Task: estimate the DFT-HSE06 result for N substituting for O in a sheet of CdSn2O2Br2 (16.7% N) (remark: doubtful).
Answer: ionization potential 6.1 eV

Task: estimate the MS0 result for BaGe2 in P4332 (remark: doubtful: it includes the strain energy of another functional's geometry).
Answer: formation enthalpy -0.5 eV per atom

Task: estimate the DFT-HSE06 result for Ge_P (next to 1 P) in Ba5P4 in Cmce, orthorhombic (1/16 substitution).
Answer: calculated electronic gap between occupied and empty levels 0.654 eV, total spin magnetic moment of the cell 1 μ_B and largest atomic spin magnetic moment 0.203 μ_B

Task: estimate the DFT (LDA) result for Cd_Al (site 2 of 3) in Al3In2P5 in Cm, monoclinic (1/9 substitution) (remark: doubtful: it includes the strain energy of another functional's geometry).
Answer: substitutional energy 1.9 eV

Task: estimate the TM result for neutral Vac_U in UV2 in Fd-3m, cubic (in the vanadium-rich limit, using a cell of 24 atoms).
Answer: defect formation enthalpy ΔHf 5.5 eV

Task: estimate the BEEF-vdW result for AlCdCuS3(010) in Cm, monoclinic (t_film = 7.6 Å) (remark: doubtful: it includes the strain energy of another functional's geometry).
Answer: surface energy σ 0.5 J/m²

Task: estimate the DFT-HSE06 result for NiPd2Rh7 in C2, monoclinic (remark: doubtful: the cell isn't fully relaxed).
Answer: near-Fermi-level density of states (DOS, window half-width ≈ 0.4 eV) 0.592 states/eV per atom, DOS spin polarization near EF -51.58 %, largest atomic spin magnetic moment 1.488 μ_B and energy relative to the composition-weighted average of Rh4Pd and Ni4Pd in their Immm forms -55.61 meV/atom

Q: What does DFT-HSE06 give for neutral Se_i in MoS7SeW3 in Pm, monoclinic (24-atom simulation cell) (remark: doubtful: the cells may differ in a second way, such as a distortion that only some of them made, so their differences needn't come from the stated change)?
A: The calculated widest gap in the density of states around EF is 0.799 eV and the calculated electronic gap between occupied and empty levels is 0.799 eV.

Task: estimate the AM05 result for Ni4O4STe3 in I4mm, tetragonal.
Answer: net spin moment 0.0 μ_B/atom

Q: What does DFT-PBEsol give for Rb_Ba in BaO5Pr2Zn in I4/mcm, tetragonal (1/4 substitution)?
A: The a-axis length is 6.665 Å, the lattice parameter c is 11.48 Å, the mean distance between the dopant and its 10 nearest neighbours is 2.967 Å and the change in cell volume per atom is -0.110 %.

Task: estimate the DFT-PBEsol result for Cd4HgTe5 in I-4m2, tetragonal.
Answer: orientationally averaged effective hole mass (harmonic average) 0.081 m_e, G_VRH 14.16 GPa, polycrystalline Young's modulus (Hill) 38.13 GPa, second-order elastic constant C11 64.57 GPa and second-order elastic constant C12 24.32 GPa

Q: What does DFT-PBEsol give for InTi5(10-10) in P-62m, hexagonal (t_film = 4.4 Å)?
A: The workfunction is 3.6 eV.

Task: estimate the EAM (force field) result for Fe2PdPt in P4/mmm, tetragonal.
Answer: volume 13 Å³ per atom

Q: What does BLYP give for neutral V_Ag in AgIn2 in Fm-3m, cubic (in the silver-rich limit, using a cell of 24 atoms) (remark: doubtful: it includes the strain energy of another functional's geometry)?
A: The defect formation enthalpy ΔHf is -0.4 eV.

Task: estimate the DFT-PBEsol result for the (10-10) surface of Ca2Cu3Ga in P63/mmc (9.2 Å film).
Answer: workfunction 2.6 eV

Task: estimate the HSE06+D3(BJ) result for neutral Sn_Se (next to 1 Pd and 2 Sn) in PdSe4Sn in C2/m, monoclinic (36-atom simulation cell).
Answer: calculated electronic gap between occupied and empty levels 0.000 eV

Task: estimate the r2SCAN+rVV10 result for Ag2S2SeTeY2 in P1, triclinic.
Answer: calculated band gap 1.1 eV

Q: What does MACE-MPA-0 (machine-learned potential) give for Cd4O2Rb4SSe3 in P1, triclinic?
A: The transverse acoustic velocity vT in polycrystalline form is 1.582 km s⁻¹ and the θD^el is 173.1 K.

Task: estimate the LAK result for the (10-10) surface of Pb4Cd2Se5Te in P-3m1 (3.7 Å film).
Answer: ionization potential 5.0 eV

Task: estimate the r2SCAN+rVV10 result for neutral V_Ba (site 1 of 2) in Ba2NiRh in R3m, rhombohedral (28-atom simulation cell).
Answer: near-Fermi-level density of states (DOS, window half-width ≈ 0.4 eV) 1.107 states/eV per atom, DOS spin polarization near EF 0.07 %, total spin magnetic moment of the cell 3.539 μ_B and largest atomic spin magnetic moment 0.107 μ_B

Q: What does DFT-PBEsol give for a film with its surfaces parallel to the (010) planes of IrTi (film thickness ca. 8 Å, Miller indices {110} referred to the underlying tetragonal lattice)?
A: The a-axis length is 3.432 Å, the unit-cell edge length b is 4.169 Å, the mean nearest-neighbour (NN) spacing is 2.620 Å and the thickness t measured between outermost atomic centres is 6.503 Å.

Task: estimate the DFT-HSE06 result for Cs2Se4SrZn2(110) in C2/m, monoclinic (t_film = 12.2 Å).
Answer: surface energy σ 0.3 J/m²

Q: What does r2SCAN+D4 give for Ga2O7Si2(110) in C2/m, monoclinic (t_film = 4.8 Å)?
A: The E_vac − E_CBM is 4.4 eV.

Task: estimate the PET-OMat-S (machine-learned potential) result for the (101) surface of BaIn2Te4 in P4/nbm (13.6 Å film).
Answer: surface energy σ 0.3 J/m²